{"compound": "hexagonal PPd6Sb2", "space_group": "P-62m", "method": "HSEsol", "electronic DOS in a window of about ±0.2 eV centered on the Fermi energy [states/eV per atom]": 0.439}
{"compound": "orthorhombic Hg2MgTe3", "space_group": "Imm2", "system": "(010) slab, 13.8 Å thick film", "method": "r2SCAN meta-GGA", "ionization potential (IP) [eV]": 5.54}